crystal; symmetry; theory; result
PdO; Fm-3m; r2SCAN; "largest atomic moment 0.98 μB; magnetisation 0.00 T; lead of parallel spins over the best other order -152.6 meV per magnetic atom"
Pa2AlC2; I4/mmm; r2SCAN; "shear modulus 95 GPa; Young's modulus 237 GPa"
VPd5; Cmmm; r2SCAN; "largest atomic moment 1.59 μB; magnetisation 0.00 T; size of the spin polarisation at Fermi level 0.00 %; lead of parallel spins over the best other order -15 meV per magnetic atom"
AgInSn2SiN4; P2_1/c; r2SCAN+rVV10; formation energy -0.22 eV/atom
ZnBeSe2; Pna21; r2SCAN+rVV10; volume 19.6 Å³/atom
(01-1) Ag2BiIO6 surface; P-1; r2SCAN+rVV10; surface energy 0.63 J/m2
(111) Co2Si surface; I4/mcm; r2SCAN; work function 4.60 eV
Co2Be; Pnma; PBEsol+DMFT at 600 K with a fixed double counting, paramagnetic; "paramagnet's gap by DMFT 0.0 eV; mass enhancement by DMFT 1.93; electronic heat capacity coefficient γ by DMFT, per formula unit 36.1 mJ/(mol K²); largest instantaneous local moment along one axis by DMFT 1.50 μB; paramagnet's largest lasting local moment along one axis by DMFT 0.63 μB"
LuMn2Al4; I4/mmm; r2SCAN; "density 5.75 g/cm³; energy above competing phases 73 meV/atom; cohesive energy 3.94 eV/atom; states at Fermi level 0.47 per eV per atom"
Mg2TiS4; Cmmm; r2SCAN; volume 19.4 Å³/atom
MgGa2GeN4; I-42m; r2SCAN; formation energy -0.67 eV/atom
Ca3RhBi3; Pmn2_1; r2SCAN; formation energy -0.79 eV/atom